Simulation summary

| Crystal | Symmetry | Method | Calculated least direct gap [eV] |
|---|---|---|---|
| monoclinic SrCa2GeI2 | C2, #5 | HSE06 | 1.26 |